Simulation summary

antipolar orthorhombic (Pbca) HfO2 with Ce on 6.25% of the cation sites, clamped to the polar phase's (111) plane at -1% biaxial strain, in its own lowest orientation, one quasi-random Hf30Ce2O64 cell by LDA (remark: not checked against measurements) -> calculated VBM–CBM gap (counting any defect levels) 2.37 eV
gaseous TeS, name: tellurium monosulfide by r2SCAN-D4//ωB97X-D3(BJ) (remark: not checked against measurements) -> VIE 8.78 eV, adiabatic ionisation energy 8.80 eV, EA_vert 1.72 eV, negative-ion vertical detachment energy 1.92 eV
β-Ga2O3, Cr atom occupying a Ga lattice site, charge +1, spin 1, on the Ga site with 6 O at a mean 2.00 Å, about Cs symmetry, nucleus: Ga with 4 O at 1.83 to 1.86 Å, 3.33 Å from the atom with the most spin, mean of 2 alike by HSE06 (remark: the isotropic part lacks core polarization) -> smallest-magnitude principal value of the ⁶⁹Ga hyperfine tensor 16.3 MHz, gallium-69 hyperfine parameter along the principal axis of second-strongest coupling 16.4 MHz, ⁶⁹Ga principal hyperfine coupling constant (largest in magnitude) 20.2 MHz
RhCl(PF3)2* on Cl-precovered Rh(111), 6.4 Cl nm⁻², cell cross-section 1.57 nm^2 by RPBE//rev-vdW-DF2 (remark: the same calculation in rev-vdW-DF2 missed its lab check on clean surfaces) -> adsorption energy (negative values indicate binding) 0.15 eV
single Ir adatom at a B-type step on Ir(111) with 50% Si in the edge row, at every other site by PBEsol (remark: the adatom is metastable, as it's lower once it enters or rearranges the surface; the added element's arrangement is assumed) -> energy change on moving from the terrace to the foot of the step -1.394 eV
a free-standing (100) film of 10 cation layers cut from α-PbO2-type (Pbcn) TiO2, indexed on a 4.5 × 5.5 × 4.9 Å cell, bare by LDA on r2SCAN+rVV10 geometries (remark: not checked against measurements) -> surface energy per unit area (mean of both faces) 1.51 J m-2, abs(E_vac(top face) − E_vac(bottom face)) 0.00 eV
unsupported (100) slab of rutile SnO2 (space group P42/mnm) containing 6 cation layers, 2×1 supercell, 2 HF adsorbed on each surface per 30 Å² cell by r2SCAN on r2SCAN+rVV10 geometries (remark: not checked against measurements) -> surface energy per unit area (mean of both faces, relative to the crystal and free HF at 0 K) -0.61 J m-2, total energy minus the energies of bulk rutile (P42/mnm) and isolated HF at 0 K -192.5 meV per cation, mean HF uptake energy per molecule, relative to the adsorbate-free film (negative if downhill) -1.955 eV
metathesis reaction AlH(CH3)2 + SiH2Cl2 → Al(CH3)2Cl + SiH3Cl in the gas phase by ωB97X-D3(BJ) -> entropy change of the reaction at 298 K and 1 bar -4.0 J/(mol K), zero-point energy correction to the reaction enthalpy 3.2 kJ mol⁻¹
H interstitial in an amorphous In-Ga mixed oxide (In:Ga = 1:5 by moles of metal), sample #4 (180 atoms), Fermi level at the CBM, relative to ½H2 by DD-PBE0 (remark: a learned potential made the glass; the activation energy is too high, to judge by measurements) -> sum of the lowest formation energy and the long-range migration barrier, charge +1 1.39 eV
isolated neutral N–Ga diatomic system, lowest state found, impact parameter b = 0, vs. E_cm by scalar-relativistic r2SCAN (remark: not checked against measurements) -> r_min at 1 eV 1.409 Å, r_min at 3 eV 1.327 Å, r_min at 10 eV 1.178 Å, r_min at 30 eV 0.994 Å, r_min at 100 eV 0.758 Å, r_min at 300 eV 0.557 Å
a Si vacancy with added 2 H near the interface of Si3N4 on Si(001), 3.8 Å into the Si from interface 1 by HSE06 (remark: one site in one model) -> total spin magnetization in charge state +2 0.00 Bohr magnetons
zinc-blende InP, Fe atom occupying an In lattice site, defect conc. 1E20/cm³, zero charge, 5 unpaired e⁻ by HSE06 (partly with r2SCAN force constants) + T-matrix and Boltzmann transport (remark: the same calculation in r2SCAN missed its lab check; leaves out scattering by the defect's spin or reorientation) -> κ_lat(200 K) 57.5 W/mK, κ_lat(400 K) 31.0 W/mK, κ_lat(600 K) 20.6 W/mK
clean TiO2-terminated (001) surface of tetragonal SrTiO3, etch step *OH + *OH → *O + H2O(g) (H2O forming from OH and a neighbouring OH; once the site has reacted with 2 HF), 1.21 nm^2 surface supercell by r2SCAN+rVV10 -> O-H separation at the saddle point (bond formed in the reaction) 1.09 Å, O-H separation at the saddle point (bond broken in the reaction) 1.41 Å, O-Sr interatomic distance at the saddle point, shorter of two bonds the reaction breaks 2.92 Å, r‡(O-Sr), longer of two cleaved bonds 3.28 Å, O-Ti interatomic distance at the saddle point, shorter of two bonds the reaction breaks 2.23 Å, r‡(O-Ti), longer of two cleaved bonds 2.36 Å
rearranged OH-terminated amorphous InGaZnO4 with 3.4 OH/nm² replaced by Br, reaction OH(surface) + HBr(g) → Br(surface) + H2O(g), 1.16 nm^2 surface supercell by HSE06//r2SCAN+rVV10 (remark: not checked against measurements; a rebuilt layer, which a real surface needn't reach; one patch of a glass that a learned potential made) -> cumulative average reaction energy up to this coverage, starting from zero -0.83 eV, coverage-averaged reaction energy, 1.7 nm⁻² → this coverage -0.71 eV
Heusler ScPd2Sn (Fm-3m), r2SCAN structure by r2SCAN -> areal ballistic conductance for transport normal to the (001) plane 0.503 ×10¹⁵ S/m², areal ballistic conductance for transport normal to the (110) plane 0.544 ×10¹⁵ S/m², areal ballistic conductance for transport normal to the (111) plane 0.560 ×10¹⁵ S/m²
aqueous Si-O scission with NH3 as the etching species (Si(OSiH3)F2-OSiH3 cluster for SiO2), plus 3 explicit H2O, etchant conc. 1 M, proceeding associatively by PBE0-D3(BJ)/SMD//B3LYP-D4 (remark: this method missed its lab check) -> reactant-complex free energy at 25 °C, referenced to the free reactants 35.6 kJ mol⁻¹, free energy of the Si–N bond-forming transition state TS1 relative to the isolated reactants at 25 °C 52.1 kJ mol⁻¹, relative Gibbs energy of intermediate 1 (adduct, 25 °C, separated reactants = 0) 18.5 kJ mol⁻¹, G_rel(TS2) at 25 °C (Si–O bond making, isolated reactants = 0) 44.1 kJ mol⁻¹, ΔG(separated reactants → adduct Int2) at 25 °C 27.7 kJ mol⁻¹, free energy at 25 °C of the third activated complex (3 hydrogen transfers) with the separated reactants taken as zero 48.9 kJ mol⁻¹
gas-phase silylation InCp + SiH4 → In(SiH3) + CpH by ωB97M-V//ωB97X-D3(BJ) (remark: not checked against measurements) -> enthalpic barrier at 298 K from infinitely separated reactants along the singlet reaction path 211.5 kJ mol⁻¹
bare ruthenium(0001), reaction Ru(chd)(CO)3 → Ru(chd)(CO)2* + CO* (Ru(chd)(CO)3 = tricarbonyl(1,3-cyclohexadiene)ruthenium) at a full inhibitor layer of butanethiol (bound by BuSH → C4H9S* + ½ H2; 5.7 per nm²), less one molecule per cell,, supercell area 1.57 nm², p_gas = 10 Pa by transition-state theory on optB88-vdW//r2SCAN+rVV10 (remark: not checked against measurements; from a constrained structure, not a true saddle; other bonds change too; the inhibitors move aside, over an unknown barrier; the top may be a constrained point on the way into the layer; with estimated vibrations) -> log10 of the forward rate constant from the adsorbed state (s⁻¹) at 250 °C -3.0
α-cristobalite SiO2(101) with 4.9 Q³ silanols/nm², O atom (in H3OSi; bonded to H and Si; accepting an H bond from O, donating an H bond to O) of the adsorbed product of the step O-SiH2I* + H2O → O-SiH2(OH)* + HI (earlier: SiH2I2 binds at O-H and loses I as HI), coverage 0.61 × 10¹⁴ cm⁻² by r2SCAN on r2SCAN+rVV10 geometries (remark: the product may have lower forms) -> Bader atomic charge q(O) in the electronic ground state -1.48 e, Bader atomic charge q(O) in the core-hole final state, hole charge counted -0.88 e, ΔN_Bader of the adsorbate (core-hole state minus ground state, overestimates charge transfer) 0.14
CoAl (Pm-3m), free-standing 0.73 nm thick (111) film, 9 atomic layers, both faces Al-terminated, 300 K, current along [10-1] by RPBE on rescaled PBEsol geometries (remark: not checked against measurements) -> G_ball/W 6.13 G₀/nm, conductance per unit cross-section in the ballistic limit 0.637 ×10¹⁵ S/m², conductance per unit cross section relative to bulk in the ballistic limit 1.52, σ/σ_bulk in the constant relaxation time approximation with τ = τ_bulk 1.31
tungsten nitride (W2N) (I4_1/amd), Al atom occupying a W lattice site by RPBE on r2SCAN geometries (remark: not checked against measurements; the host's order may not be its lowest) -> Al impurity formation energy, referenced to bulk Al and bulk W -0.62 eV
amorphous In-Ga-Zn oxide (In:Ga:Zn = 4:2:3), nearest metal to an H on metal at an O vacancy holding one H (charge -1; with two electrons trapped on metals) by HSE06 ΔSCF on r2SCAN geometries (remark: not checked against measurements; a learned potential made the glass; without the cell's charged background, about 0.2 eV higher per unit of positive charge; some sites may ionize in a larger cell; some sites include a lasting rearrangement of the glass; most sites are probably less stable than at charge +1) -> site-averaged Ga 2p CLS (5 Ga sites, site BE minus mean Ga BE in the defect-free film) 0.10 eV, lowest Ga 2p binding energy shift among 5 Ga sites with respect to the Ga average in the defect-free film -0.10 eV, Ga 2p chemical shift with respect to the average Ga 2p binding energy in the defect-free film, highest of 5 sites where that atom is gallium 0.22 eV
gas-phase reaction Si(OCH3)3(CH2CH2CH3) + cyclo[NHSiH2NHSiH2] → Si(OCH3)2(CH2CH2CH3)(cyclo[NSiH2NHSiH2]) + CH3OH, second reactant: a molecular model of a silazane ring of two Si; surface modeled: silicon nitride by PW6B95-D3(BJ)//ωB97X-D3(BJ) (remark: not checked against measurements; a structure keeps a stray imaginary mode) -> enthalpic barrier at 298 K from infinitely separated reactants along the singlet reaction path 111.0 kJ mol⁻¹
gas-phase dissociative ionization e⁻ + SnMe3(OSiMe3) → SnMe2(OSiMe3) + CH3⁺ + 2 e⁻ by r2SCAN-D4//ωB97X-D3(BJ) (remark: not checked against measurements) -> reaction threshold energy from thermochemistry at 0 K 12.80 eV